Computed values

[HSE12] ScInAlN3 (space group P3m1), -2.25% uniaxial strain along [1-100]: computed minimum direct band gap = 3.767 eV
[DD-r2SCANH] layered hexagonal MgMoN2, +1% uniaxial strain along [0001]: computed minimum direct band gap = 2.292 eV